Simulation summary

Within BEEF-vdW, a (100) slab of AlGaSc (Pnma) (9.9 Å film) is found to have a density of states N(E) averaged over approximately E_F ± 0.2 eV of 0.795 states/eV per atom.
A neutral N interstitial in Y4AsTe3 (Cmmm) (32-atom cell, from the pure elements) was studied in HSE06 (remark: doubtful: it includes the strain energy of another functional's geometry), where its defect formation enthalpy ΔH_f equals -1.12 eV.
Within PET-OMat-S (machine-learned potential), Ga₂TiHf₂ (P4/mbm) is found to have an elastic constant C44 of 99.84 GPa, a Poisson's ratio (Voigt–Reuss–Hill average) of 0.263, an aggregate compressional wave velocity V_P of 4.600 km/s, a polycrystalline transverse sound velocity of 2.608 km/s and an elastic-constant Debye temperature T_D of 326.0 K.
Within MS0, a neutral Pd vacancy (site 3 of 5) in PtPd12Bi3 (P4/mmm) (32-atom cell) is found to have a density of states N(E) averaged over approximately E_F ± 0.4 eV of 0.747 states/eV per atom.
A (11-20) slab of PtRbCsC₂ (P3m1) (8.2 Å film) was studied in HSE06, where its electron affinity (EA) equals 1.52 eV.
FeMnB₈ (P2/m) was studied in r2SCAN, where its net spin moment equals 0.05 μB per atom.
Within rev-vdW-DF2, a (001) slab of Pd₂Te (I4/mmm) (16.5 Å film) is found to have a density of states N(E) averaged over approximately E_F ± 0.2 eV of 0.564 states/eV per atom.
As_Se (site 3 of 3) in K₂TeSe₃ (P2₁/c) (1 in 12) was studied in rVV10 (remark: doubtful: the moment doesn't fit the electron count, so bands are partly filled on this k-mesh), where its cell spin magnetic moment equals 0.502 μ_B and its highest spin moment of any atom equals 0.122 μ_B.
Neutral Hᵢ in ZrKCs₂OF₅ (I4mm) (30-atom cell, from the pure elements) was studied in HSE06 (remark: doubtful: it includes the strain energy of another functional's geometry), where its defect formation enthalpy ΔH_f equals 1.95 eV.
Ru substituting for Rh in RhIn2 (P4/mmm) (1 in 8) was studied in HSE12, where its density of states N(E) averaged over approximately E_F ± 0.4 eV equals 0.362 states/eV per atom.
Within r2SCAN, GaIn₂PAs₂ (Pm) is found to have a formation enthalpy of -0.39 eV/atom.
CdZnMg₂S₃Se (Amm2) was studied in MACE-MPA-0 (machine-learned potential), where its formation enthalpy equals -1.01 eV/atom.
Mg2MnSe3 (Imm2) was studied in r2SCAN (remark: not the ground state; doubtful), where its average electron effective mass equals 0.19 m_e.
Within HISS, the (010) surface of Ag2MnCr2S6 (C2/m) (5.1 Å film) (remark: doubtful: the result may owe much to the strain of another method's geometry) is found to have a computed band gap of 0.46 eV.
Within MVS, neutral V_H (site 3 of 4) in AgCN₄H₄ (P-1) (40-atom cell) is found to have a cell spin magnetic moment of 1.009 μ_B.
A (001) slab of Rh₆IrFe₂ (C2/m) (6.4 Å film) was studied in r2SCAN+rVV10 (remark: doubtful), where its net spin moment equals 1.12 μB per atom.
A (100) slab of Pd₃Ti (I4/mmm) (9.7 Å film) was studied in LDA, where its computed band gap equals 0.00 eV.
PtWNb₆ (I4/mmm) was studied in PBEsol, where its elastic constant C33 equals 318.6 GPa, its elastic constant C44 equals 74.34 GPa, its Poisson's ratio (Voigt–Reuss–Hill average) equals 0.350, its aggregate compressional wave velocity V_P equals 5.208 km/s, its polycrystalline transverse sound velocity equals 2.501 km/s and its elastic-constant Debye temperature T_D equals 325.9 K.
Within r2SCAN, TiV5Ag8 (Amm2) (remark: doubtful) is found to have a ρ_calc of 8.346 g/cm^3, a mean nearest-neighbour distance of 2.756 angstrom, an a-axis lattice constant of 4.618 angstrom, a b of 4.618 angstrom, a cell parameter along the c axis of 21.75 angstrom and a mean nearest-neighbour (NN) distance of titanium for a coordination number of 14 of 2.947 angstrom.
ZrHfSr₂O₆ (I4/m) was studied in r2SCAN, where its average electron effective mass equals 0.66 m_e.
Within PBEsol, neutral Rbᵢ in RbCl₂ (I4/mmm) (30-atom cell) is found to have a maximum displacement of a host atom from its unrelaxed position of 0.399 angstrom.
Within r2SCAN+D3(BJ), a (001) slab of RhCa₂F₈ (C2/m) (4.2 Å film) is found to have a surface energy of 0.46 J m⁻².
Within rev-vdW-DF2, a (11-20) slab of BaSbAs (P3m1) (7.2 Å film) is found to have an electron work function of 3.27 eV.
Within PBEsol, a (100) slab of rubidium calcium chloride (RbCaCl₃) (I4/mcm) (14.7 Å film) is found to have a valence band maximum below the vacuum level of 7.07 eV.